First-principles data

| formula | space group | system | method | result |
|---|---|---|---|---|
| tetragonal ZrNbSi2As2 | P4mm | - | PET-OMat-S (machine-learned potential) | elastic stiffness c44 69.08 GPa; Poisson's ratio νH in the Hill approximation 0.238; vL (polycrystal) 6.192 km/s; transverse acoustic velocity vT in polycrystalline form 3.629 km/s; Debye temperature (elastic) 463.0 K |
| Ga5P2As2Sb | R3m | -0.5% biaxial strain in the (10-10) plane | DFT-r2SCAN | average volume per atom 22.7 Å3/atom |
| tetragonal TaWRu4Pt2 | I4/mmm | - | DFT-r2SCAN | ρ 16.54 g/cc; avg. NN distance rNN 2.729 Å; lattice constant a 5.524 Å; length of lattice vector c 7.627 Å; avg. NN distance at the W site (12 neighbors) 2.740 Å |
| tetragonal cadmium gallate (CdGa2O4) | P-42m | +1.2% biaxial strain in the (001) plane | DFT-PBEsol | softest optical mode frequency at q = 0 (negative if unstable) 87.58 cm^-1; ⟨ε∞⟩ 4.024; mean long-wavelength refractive index 2.006 |